DFT results

DFT (r2SCAN) run on U2FeS5 (C2/c), T/K = 300 finished: frequency below which phonons contribute 50% of κL = 38 cm-1, frequency below which phonons contribute 90% of κL = 93 cm-1
DFT (r2SCAN) run on ilmenite-type TiZnO3, T/K = 300 finished: frequency below which phonons contribute 50% of κL = 72 cm-1, frequency below which phonons contribute 90% of κL = 242 cm-1
DFT (r2SCAN) run on Ni, T/K = 300 finished: frequency below which phonons contribute 50% of κL = 174 cm-1, frequency below which phonons contribute 90% of κL = 233 cm-1
DFT (r2SCAN) run on HfInMnS3 (Cmcm), T/K = 300 finished: frequency below which phonons contribute 50% of κL = 67 cm-1, frequency below which phonons contribute 90% of κL = 265 cm-1
DFT (r2SCAN) run on SnHfCa2N4 (P2/m), T/K = 300 finished: frequency below which phonons contribute 50% of κL = 86 cm-1, frequency below which phonons contribute 90% of κL = 269 cm-1
DFT (r2SCAN) run on WTeO6 (R-3), T/K = 300 finished: frequency below which phonons contribute 50% of κL = 94 cm-1, frequency below which phonons contribute 90% of κL = 156 cm-1
DFT (r2SCAN) run on Hf2Gd2O7 (C2/m), T/K = 600 finished: frequency below which phonons contribute 50% of κL = 45 cm-1, frequency below which phonons contribute 90% of κL = 247 cm-1
DFT (r2SCAN) run on TaLiTeO6 (R3), T/K = 600 finished: frequency below which phonons contribute 50% of κL = 87 cm-1, frequency below which phonons contribute 90% of κL = 148 cm-1
r²SCAN+U run on VLa3O6 (Cmc21), T/K = 600 finished: frequency below which phonons contribute 50% of κL = 47 cm-1, frequency below which phonons contribute 90% of κL = 186 cm-1
r²SCAN+U run on VMg30CaO32 (P4/mmm), T/K = 300 finished: frequency below which phonons contribute 50% of κL = 97 cm-1, frequency below which phonons contribute 90% of κL = 244 cm-1
DFT (r2SCAN) run on CuYSeS (P3m1), T/K = 300 finished: frequency below which phonons contribute 50% of κL = 33 cm-1, frequency below which phonons contribute 90% of κL = 89 cm-1
r²SCAN+U run on kotoite-type Ni3B2O6, T/K = 300 finished: frequency below which phonons contribute 50% of κL = 81 cm-1, frequency below which phonons contribute 90% of κL = 188 cm-1
DFT (r2SCAN) run on PrPS (Pnma), T/K = 300 finished: frequency below which phonons contribute 50% of κL = 62 cm-1, frequency below which phonons contribute 90% of κL = 139 cm-1
DFT (r2SCAN) run on Ca2Hf7O16 (R-3), at 600 K finished: frequency below which phonons contribute 50% of κL = 61 cm-1, frequency below which phonons contribute 90% of κL = 152 cm-1
DFT (r2SCAN) run on RhPTe (P213), T/K = 300 finished: frequency below which phonons contribute 50% of κL = 68 cm-1, frequency below which phonons contribute 90% of κL = 125 cm-1
DFT (r2SCAN) run on SrGa2P2 (P63/mmc), at 300 K finished: frequency below which phonons contribute 50% of κL = 73 cm-1, frequency below which phonons contribute 90% of κL = 137 cm-1
r²SCAN+rVV10 run on In3AsTe3 (Cm), T/K = 300 finished: frequency below which phonons contribute 50% of κL = 35 cm-1, frequency below which phonons contribute 90% of κL = 60 cm-1
r²SCAN+rVV10 run on hexagonal BN, T/K = 600 finished: frequency below which phonons contribute 50% of κL = 454 cm-1, frequency below which phonons contribute 90% of κL = 815 cm-1
DFT (r2SCAN) run on Al5As3Se3 (Pmm2), at 600 K finished: frequency below which phonons contribute 50% of κL = 58 cm-1, frequency below which phonons contribute 90% of κL = 128 cm-1
DFT (r2SCAN) run on γ-orthorhombic B, T/K = 300 finished: frequency below which phonons contribute 50% of κL = 146 cm-1, frequency below which phonons contribute 90% of κL = 341 cm-1
DFT (r2SCAN) run on ZnSiTeO6 (P-31c), T/K = 300 finished: frequency below which phonons contribute 50% of κL = 79 cm-1, frequency below which phonons contribute 90% of κL = 303 cm-1
DFT (r2SCAN) run on columbite Nb2CaO6, T/K = 300 finished: frequency below which phonons contribute 50% of κL = 67 cm-1, frequency below which phonons contribute 90% of κL = 228 cm-1
r²SCAN+rVV10 run on GaTeCl (Pnnm), T/K = 300 finished: frequency below which phonons contribute 50% of κL = 36 cm-1, frequency below which phonons contribute 90% of κL = 88 cm-1
r²SCAN+rVV10 run on SnP2Se3S3 (R3), T/K = 600 finished: frequency below which phonons contribute 50% of κL = 32 cm-1, frequency below which phonons contribute 90% of κL = 60 cm-1
DFT (r2SCAN) run on ZnMg2F6 (Pnnm), T/K = 600 finished: frequency below which phonons contribute 50% of κL = 70 cm-1, frequency below which phonons contribute 90% of κL = 236 cm-1
r²SCAN+rVV10 run on SnGa4Ba4Se12 (P-421c), T/K = 600 finished: frequency below which phonons contribute 50% of κL = 25 cm-1, frequency below which phonons contribute 90% of κL = 68 cm-1
DFT (r2SCAN) run on MnCa6N5 (P63/mcm), T/K = 300 finished: frequency below which phonons contribute 50% of κL = 71 cm-1, frequency below which phonons contribute 90% of κL = 199 cm-1
DFT (r2SCAN) run on α′-CoFe, T/K = 300 finished: frequency below which phonons contribute 50% of κL = 190 cm-1, frequency below which phonons contribute 90% of κL = 248 cm-1
DFT (r2SCAN) run on AlZn2AgO4 (I-42m), T/K = 300 finished: frequency below which phonons contribute 50% of κL = 72 cm-1, frequency below which phonons contribute 90% of κL = 170 cm-1
DFT (r2SCAN) run on RbHB2P2O9 (P21/c), T/K = 300 finished: frequency below which phonons contribute 50% of κL = 144 cm-1, frequency below which phonons contribute 90% of κL = 505 cm-1
DFT (r2SCAN) run on monoclinic Cu2SiS3, T/K = 300 finished: frequency below which phonons contribute 50% of κL = 36 cm-1, frequency below which phonons contribute 90% of κL = 65 cm-1
r²SCAN+rVV10 run on ordered GeSe0.25S0.75 (P-1), T/K = 600 finished: frequency below which phonons contribute 50% of κL = 47 cm-1, frequency below which phonons contribute 90% of κL = 105 cm-1